DFT results

formula  space group  system  method  remark  A_iso(¹⁷⁷Hf) [MHz]  dipolar ¹⁷⁷Hf hyperfine coupling constant T (A∥ = a_iso + 2T) [MHz]
monoclinic HfO2  P21/c  Si on Hf's site next to interstitial O, charge +1, spin 1/2, about C1 symmetry, nucleus: Hf with 7 O at 2.05 to 2.21 Å, 2.98 Å from the atom with the most spin  PBEsol on HSE06 geometries  the isotropic part lacks core polarization  7.84  1.69